Computed values

At the r2SCAN level, the (10-2) surface of Ni4B3 [P21/c] (no spin) shows an E_surf of 2.2 J m⁻².